Computed values

ωB97X-D3(BJ) predicts that gaseous CuCp⁺ (doublet, cation of: (cyclopentadienyl)copper) has a shortest Cu-C distance (center to ligand) of 2.229 Å and a longest Cu-C distance (center to ligand) of 2.250 Å. ωB97M-V//ωB97X-D3(BJ) gives the gas-phase ion-pair formation e⁻ + GeHMe2 → GeMe2⁺ + H⁻ + e⁻ (remark: not checked against measurements) a thermochemical threshold energy at 0 K of 9.30 eV. transition-state theory on RPBE with r2SCAN+rVV10's prefactor gives an isolated Cu adatom on Ru(0001) with 25% W in the top layer (remark: not checked against measurements; the added element's arrangement is assumed; only a scale, as the barrier is under 3 kT) a rate per path of hopping in the easiest direction (250 °C) of 1.2e+11 s⁻¹ and a rate per path of hopping in the easiest direction (400 °C) of 2.2e+11 s⁻¹. r2SCAN+rVV10 predicts that perovskite SrTiO3 with 1 Zr for Ti in 4 formula units ((111) film at -2% biaxial strain, space group P1, pseudocubic axes a ≤ b ≤ c) (remark: not checked against measurements; for one orientation of the dopants; omits the quantum motion that keeps real SrTiO3 non-polar; includes local shifts around the defects) has a mean polar displacement of Ti along a of 0.018 Å, a mean polar displacement of Ti along b of 0.008 Å and a mean polar displacement of Ti along c of 0.064 Å. DFT-LDA predicts that rutile TiO2 with 2 Al for Ti and 1 O vacancy in 16 formula units (lowest arrangement found, (101) film strained 50% of the way to the lattice of RuO2, space group P1, the ideal rutile cell's axes, single domain at 0 K and fixed strain) (remark: the same calculation in r2SCAN+rVV10 missed its lab check; the rutile cell can't hold a distortion that may lower it; for one orientation of the dopants; the cell is polar, so this may be a frozen ferroelectric's response; r2SCAN+rVV10 missed a lab check of how strain shifts anatase's soft mode; undoped rutile TiO2 comes out much too soft) has a polarization induced by 1 MV/cm (normal to the film, in the softer sense) of 15.02 μC/cm² and an energy density stored at 1 MV/cm (normal to the film, in the softer sense) of 6.23 J/cm³. G0W0 from r2SCAN + r2SCAN relaxation energies predicts that interstitial Ni in ferroelectric LiTaO3 (R3c) (remark: a lower state may be missing; less sure for a partly filled d or f shell; a charge may not be stable; the host's gap is unsure; a doubtful quasiparticle; not converged with the cell's size; not checked against measurements) has a transition level above valence band (+4/+3) of 1.80 eV. DFT-LDA predicts that B-doped wurtzite Al0.75Sc0.25N with B on 8.33% of cation sites (zero stress, one Al32Sc12B4N48 SQS supercell, coherent switching path through the planar layered-hexagonal structure) has a spontaneous polarization (half the charge switched along c) of 122.4 μC/cm². ωB97M-V//r2SCAN+rVV10 predicts that the reaction [C4H8O]H* + Ru(EtCp)2 → [C4H8O]Ru(EtCp)* + EtCpH (Ru(EtCp)2 = bis(ethylcyclopentadienyl)ruthenium) at a full inhibitor layer of butanal (bound by butanal + H* → C4H9O*; 3.0 per nm²), less one molecule per cell, on hydroxylated monoclinic ZrO2(-111), with 4.5 bridging OH per nm² (1.33 nm² cell) (remark: not checked against measurements; the separated products may be too high) has a reaction energy (from the separated reactants to the separated products) of 1.83 eV. rev-vdW-DF2 gives cyclo[CH(O)CHCHCHCHCH]* → cyclo[CCHCHCH(O)CHCH]* + H* on Mo(110) (remark: not checked against measurements) a reaction energy (each species adsorbed separately) of 0.07 eV. rev-vdW-DF2 with HSE06 band edges predicts that a vanadium dopant on a Ge site in zinc-blende GeSi (each chemical potential set to the energy per atom of the pure element) (remark: not checked against measurements) has a formation energy with Fermi level in mid gap of 2.38 eV and a most stable charge with Fermi level in mid gap of -1 e. r2SCAN+rVV10 gives polar Pca2₁ Hf0.5Zr0.5O2 with cation-site fractions of 12.5% Gd and 12.5% Ta (σ = 0, Hf12Zr12Gd4Ta4O64 SQS (one configuration), monodomain, direction 1 = longest axis, direction 3 = +P defined from the fluorite structure) (remark: not checked against measurements) a piezoelectric constant d33 of -3.3 pm/V, a piezoelectric constant d31 of -4.1 pm/V, a piezoelectric constant d32 of -2.2 pm/V, a piezoelectric constant d15 of -3.4 pm/V, a piezoelectric constant d24 of 8.7 pm/V and a piezoelectric constant d33,f of a clamped film (along c) of -5.27 pm/V. r2SCAN ΔSCF on r2SCAN+rVV10 geometries gives a C atom (in C6H18N3Zr; bonded to 3 H and N; one of 6 alike) of the adsorbed product of the step O-H* + Zr(NMe2)4 → O-Zr(NMe2)3* + HNMe2 on hydroxylated monoclinic HfO2(-111), with 2.3 terminal OH and 2.3 bridging OH per nm² (coverage 0.76 per nm²) (remark: its lab check passed, but had no case like this; the product may have lower forms) a core-level C 1s binding energy (from the vacuum level of the adsorbate-free surface, calibrated to one measured line) of 290.71 eV.